{"formula": "monoclinic Pb₂Cs₂Br₃Cl₃", "sg": "Cm", "xc": "DFT (LDA)", "remark": "doubtful: it relaxed to a cell whose proportions differ from the given one's by over 8%", "longitudinal wave speed cL in a polycrystal [km/s]": 2.669, "S-wave velocity of the polycrystalline material [km/s]": 1.339, "Debye temperature from elastic wave velocities [K]": 140.1}
{"formula": "cubic NiAlP (nickel aluminum phosphide)", "sg": "F-43m", "xc": "PET-OMat-S (machine-learned potential)", "longitudinal wave speed cL in a polycrystal [km/s]": 6.194, "S-wave velocity of the polycrystalline material [km/s]": 2.775, "Debye temperature from elastic wave velocities [K]": 390.4}
{"formula": "monoclinic Mg₂Sr₃BaSbAs₃", "sg": "Cm", "xc": "hybrid DFT (HSE06)", "longitudinal wave speed cL in a polycrystal [km/s]": 4.093, "S-wave velocity of the polycrystalline material [km/s]": 2.379, "Debye temperature from elastic wave velocities [K]": 249.4}
{"formula": "Ti4NiPt3Ge4", "sg": "P-43m", "xc": "DFT (r2SCAN)", "longitudinal wave speed cL in a polycrystal [km/s]": 5.323, "S-wave velocity of the polycrystalline material [km/s]": 2.804, "Debye temperature from elastic wave velocities [K]": 363.8}
{"formula": "orthorhombic intermetallic Zr₆Cr₃CuIr₂", "sg": "Cmmm", "xc": "DFT (PBEsol)", "longitudinal wave speed cL in a polycrystal [km/s]": 4.988, "S-wave velocity of the polycrystalline material [km/s]": 2.461, "Debye temperature from elastic wave velocities [K]": 321.5}
{"formula": "cubic intermetallic Cu₄SnBi", "sg": "F-43m", "xc": "PET-MAD-S 1.6 (machine-learned potential)", "longitudinal wave speed cL in a polycrystal [km/s]": 3.381, "S-wave velocity of the polycrystalline material [km/s]": 1.280, "Debye temperature from elastic wave velocities [K]": 170.8}
{"formula": "In5GaAs6", "sg": "P31m", "xc": "DFT (PBEsol)", "longitudinal wave speed cL in a polycrystal [km/s]": 4.105, "S-wave velocity of the polycrystalline material [km/s]": 2.216, "Debye temperature from elastic wave velocities [K]": 244.9}
{"formula": "monoclinic AgCu₂C₃N₃S₃", "sg": "Cm", "xc": "HSE03", "longitudinal wave speed cL in a polycrystal [km/s]": 4.166, "S-wave velocity of the polycrystalline material [km/s]": 2.005, "Debye temperature from elastic wave velocities [K]": 248.7}
{"formula": "TaFeCoSi", "sg": "F-43m", "xc": "PET-OMat-S (machine-learned potential)", "longitudinal wave speed cL in a polycrystal [km/s]": 5.931, "S-wave velocity of the polycrystalline material [km/s]": 3.231, "Debye temperature from elastic wave velocities [K]": 460.8}
{"formula": "orthorhombic intermetallic Sc₄Ag₄Al₃In", "sg": "Imm2", "xc": "DFT (PBEsol)", "remark": "doubtful: it relaxed to a cell whose proportions differ from the given one's by over 8%", "longitudinal wave speed cL in a polycrystal [km/s]": 5.140, "S-wave velocity of the polycrystalline material [km/s]": 2.897, "Debye temperature from elastic wave velocities [K]": 360.9}
{"formula": "monoclinic AuRb₃KICl₂", "sg": "Pm", "xc": "DFT (PBEsol)", "longitudinal wave speed cL in a polycrystal [km/s]": 2.470, "S-wave velocity of the polycrystalline material [km/s]": 1.347, "Debye temperature from elastic wave velocities [K]": 132.6}
{"formula": "BaSrCu3O5", "sg": "Amm2", "xc": "DFT (PBEsol)", "longitudinal wave speed cL in a polycrystal [km/s]": 5.334, "S-wave velocity of the polycrystalline material [km/s]": 2.783, "Debye temperature from elastic wave velocities [K]": 386.3}
{"formula": "cubic intermetallic InAuSn", "sg": "F-43m", "xc": "PET-OMat-S (machine-learned potential)", "longitudinal wave speed cL in a polycrystal [km/s]": 2.751, "S-wave velocity of the polycrystalline material [km/s]": 1.264, "Debye temperature from elastic wave velocities [K]": 143.9}
{"formula": "InSi3C3N", "sg": "Pm", "xc": "DFT (PBEsol)", "longitudinal wave speed cL in a polycrystal [km/s]": 9.146, "S-wave velocity of the polycrystalline material [km/s]": 5.471, "Debye temperature from elastic wave velocities [K]": 802.9}
{"formula": "orthorhombic Al₃PAsSb", "sg": "C222", "xc": "DFT (PBEsol)", "longitudinal wave speed cL in a polycrystal [km/s]": 5.747, "S-wave velocity of the polycrystalline material [km/s]": 3.197, "Debye temperature from elastic wave velocities [K]": 367.5}
{"formula": "triclinic PbSnCd₂Ge₂P₂As₂", "sg": "P1", "xc": "DFT (PBEsol)", "longitudinal wave speed cL in a polycrystal [km/s]": 3.678, "S-wave velocity of the polycrystalline material [km/s]": 1.907, "Debye temperature from elastic wave velocities [K]": 220.7}
{"formula": "monoclinic BaSr₃Pt₂I₂ (barium strontium platinum iodide)", "sg": "Pm", "xc": "DFT (PBEsol)", "longitudinal wave speed cL in a polycrystal [km/s]": 2.812, "S-wave velocity of the polycrystalline material [km/s]": 1.521, "Debye temperature from elastic wave velocities [K]": 158.8}
{"formula": "cubic TaNiSi (tantalum nickel silicide)", "sg": "F-43m", "xc": "MACE-MPA-0 (machine-learned potential)", "longitudinal wave speed cL in a polycrystal [km/s]": 5.869, "S-wave velocity of the polycrystalline material [km/s]": 2.869, "Debye temperature from elastic wave velocities [K]": 389.9}
{"formula": "orthorhombic ordered CrSn₁.₅Ge₀.₅", "sg": "Amm2", "xc": "DFT (PBEsol)", "remark": "doubtful: it relaxed to a cell whose proportions differ from the given one's by over 8%", "longitudinal wave speed cL in a polycrystal [km/s]": 4.950, "S-wave velocity of the polycrystalline material [km/s]": 2.839, "Debye temperature from elastic wave velocities [K]": 364.1}
{"formula": "orthorhombic intermetallic CaCu₂", "sg": "Imma", "xc": "DFT (PBEsol)", "longitudinal wave speed cL in a polycrystal [km/s]": 4.509, "S-wave velocity of the polycrystalline material [km/s]": 2.357, "Debye temperature from elastic wave velocities [K]": 301.1}
{"formula": "cubic Zr₃TiO (zirconium titanium oxide)", "sg": "Pm-3m", "xc": "PET-OMat-S (machine-learned potential)", "longitudinal wave speed cL in a polycrystal [km/s]": 5.667, "S-wave velocity of the polycrystalline material [km/s]": 2.913, "Debye temperature from elastic wave velocities [K]": 370.2}
{"formula": "La3AsPSe", "sg": "C2/c", "xc": "hybrid DFT (HSE06)", "longitudinal wave speed cL in a polycrystal [km/s]": 4.805, "S-wave velocity of the polycrystalline material [km/s]": 2.798, "Debye temperature from elastic wave velocities [K]": 303.1}
{"formula": "cubic CuPdP (copper palladium phosphide)", "sg": "F-43m", "xc": "MACE-MPA-0 (machine-learned potential)", "longitudinal wave speed cL in a polycrystal [km/s]": 4.620, "S-wave velocity of the polycrystalline material [km/s]": 2.110, "Debye temperature from elastic wave velocities [K]": 287.6}
{"formula": "triclinic intermetallic W₈NbMo", "sg": "P-1", "xc": "DFT (PBEsol)", "longitudinal wave speed cL in a polycrystal [km/s]": 5.347, "S-wave velocity of the polycrystalline material [km/s]": 2.893, "Debye temperature from elastic wave velocities [K]": 383.1}
{"formula": "orthorhombic intermetallic VPt₅", "sg": "Cmmm", "xc": "DFT (PBEsol)", "longitudinal wave speed cL in a polycrystal [km/s]": 4.667, "S-wave velocity of the polycrystalline material [km/s]": 2.350, "Debye temperature from elastic wave velocities [K]": 320.9}
{"formula": "cubic intermetallic TiOsIrAl", "sg": "F-43m", "xc": "DFT (PBEsol)", "longitudinal wave speed cL in a polycrystal [km/s]": 5.802, "S-wave velocity of the polycrystalline material [km/s]": 3.306, "Debye temperature from elastic wave velocities [K]": 455.3}
{"formula": "monoclinic ordered Al₀.₇₅Ga₀.₂₅N", "sg": "Cm", "xc": "DFT (PBEsol)", "longitudinal wave speed cL in a polycrystal [km/s]": 9.390, "S-wave velocity of the polycrystalline material [km/s]": 5.377, "Debye temperature from elastic wave velocities [K]": 807.4}
{"formula": "monoclinic ScSb₂Se₃SBr", "sg": "Cm", "xc": "DFT (PBEsol)", "longitudinal wave speed cL in a polycrystal [km/s]": 3.156, "S-wave velocity of the polycrystalline material [km/s]": 1.840, "Debye temperature from elastic wave velocities [K]": 208.1}
{"formula": "HfCu3S4", "sg": "P-43m", "xc": "DFT (PBEsol)", "longitudinal wave speed cL in a polycrystal [km/s]": 3.510, "S-wave velocity of the polycrystalline material [km/s]": 1.931, "Debye temperature from elastic wave velocities [K]": 234.8}
{"formula": "cubic MgTi₃C (magnesium titanium carbide)", "sg": "Pm-3m", "xc": "PET-MAD-S 1.6 (machine-learned potential)", "longitudinal wave speed cL in a polycrystal [km/s]": 8.458, "S-wave velocity of the polycrystalline material [km/s]": 4.823, "Debye temperature from elastic wave velocities [K]": 642.4}
{"formula": "orthorhombic intermetallic V₆Mo₃MnCr₂", "sg": "Cmmm", "xc": "DFT (r2SCAN)", "longitudinal wave speed cL in a polycrystal [km/s]": 6.506, "S-wave velocity of the polycrystalline material [km/s]": 3.036, "Debye temperature from elastic wave velocities [K]": 430.9}
{"formula": "triclinic PbIn₂CaIBr₅", "sg": "P1", "xc": "hybrid DFT (HSE06)", "longitudinal wave speed cL in a polycrystal [km/s]": 2.340, "S-wave velocity of the polycrystalline material [km/s]": 1.145, "Debye temperature from elastic wave velocities [K]": 113.0}